La2Ni (C2/m, no. 12) / HSE06 hybrid DFT / density of states within about 0.2 eV of the Fermi energy: 0.924 states/eV per atom
Ti2In (Cmcm, no. 63), (010) slab, 14.4 Å film / HSEsol / density of states within about 0.2 eV of the Fermi energy: 0.771 states/eV per atom
TiCoNiZn (F-43m, no. 216), (110) slab, 10.2 Å film / DFT (PBEsol) / density of states within about 0.2 eV of the Fermi energy: 0.693 states/eV per atom
CoAuSn4, (10-10)-oriented slab, about 8 Å thick ({211} on the underlying cubic axes), with In for the outermost Sn / DFT (PBEsol) (remark: doubtful: a label or description may not fit the structure that was computed) / density of states within about 0.2 eV of the Fermi energy: 0.612 states/eV per atom
PtPd5GeSi2 (Amm2), (010) surface, 22.3 Å film / v2-sregTM / density of states within about 0.2 eV of the Fermi energy: 0.218 states/eV per atom
ScRuNiZn (F-43m, no. 216), (110) slab, 8.6 Å film / BLYP / density of states within about 0.2 eV of the Fermi energy: 0.731 states/eV per atom
Hf4SnGe (P4/mcc), (101) surface, 6.3 Å film / r2SCAN meta-GGA / density of states within about 0.2 eV of the Fermi energy: 0.727 states/eV per atom
MgLa2Y (C2/m, no. 12), (100) slab, 13.1 Å film / r2SCAN+SOC / density of states within about 0.2 eV of the Fermi energy: 1.197 states/eV per atom
WSnS3Se (Imm2, no. 44), (110) slab, 5.1 Å film / r2SCAN meta-GGA (remark: doubtful) / density of states within about 0.2 eV of the Fermi energy: 0.344 states/eV per atom
ZnAl (P4/nmm, no. 129), (100) slab, 7.0 Å film / r2SCAN meta-GGA (remark: doubtful) / density of states within about 0.2 eV of the Fermi energy: 0.398 states/eV per atom
TiSTe (R-3m, no. 166), atomically thin sheet, 3 layers / HSE06+D3(BJ) / density of states within about 0.2 eV of the Fermi energy: 0.248 states/eV per atom
RuRh (P-3m1, no. 164), (10-11) slab, 9.0 Å film / r2SCAN+SOC / density of states within about 0.2 eV of the Fermi energy: 1.320 states/eV per atom